| Compound | Space group | Case | Theory | Result |
|---|---|---|---|---|
| HfZrC₂ | R3̄m | (0001) biaxial strain, ε = -1% | PBE | density of states within about 0.2 eV of the Fermi level 0.147 states/eV per atom; energy relative to the unstrained cell 4.254 meV/atom; mean in-plane stress, positive in tension -5.452 GPa |
| Sr₂TiRuO₆ | P4/mmm | sheared by +1.5% between the [100] and [001] axes | LDA | density of states within about 0.2 eV of the Fermi level 0.389 states/eV per atom; largest spin moment on one atom 0.001 μB |
| InBiNF | P3m1 | - | r²SCAN+D4 | density of states within about 0.2 eV of the Fermi level 0.165 states/eV per atom; mean Fermi velocity 11.22 10⁵ m/s |
| ZrTiN₂ | R3̄m | - | r2SCAN | density of states within about 0.2 eV of the Fermi level 0.393 states/eV per atom; energy relative to the P3m1 structure -1.87 meV/atom |